Compound; Symmetry; Theory; Result
Ni₆RhZn; #123; r²SCAN; "site-resolved magnetic moment (Rh) 0.88 μB; site-resolved magnetic moment (Zn) -0.04 μB"
MnPd7Bi2As2; I4/mmm; r²SCAN; site-resolved magnetic moment (Mn) 4.22 μB
EuSnI₄; #10; r²SCAN+rVV10; site-resolved magnetic moment (Eu) 6.92 μB
VFeRh₂; #123; r²SCAN; "site-resolved magnetic moment (V) -1.34 μB; site-resolved magnetic moment (Fe) 3.18 μB; site-resolved magnetic moment (Rh) 0.42 μB"
VCo₂Ir; #123; r²SCAN; "site-resolved magnetic moment (V) -0.99 μB; site-resolved magnetic moment (Co) 1.40 μB; site-resolved magnetic moment (Ir) 0.23 μB"
Y6RuSb2; P-62m; r²SCAN+rVV10; site-resolved magnetic moment (Ru) 0.07 μB
CsPdNpSe₃; #63; r²SCAN+rVV10; "site-resolved magnetic moment (Pd) -0.33 μB; site-resolved magnetic moment (Np) 3.12 μB"
FeNi2Pd6; Fmmm; r²SCAN; "site-resolved magnetic moment (Fe) 3.49 μB; site-resolved magnetic moment (Ni) 1.02 μB"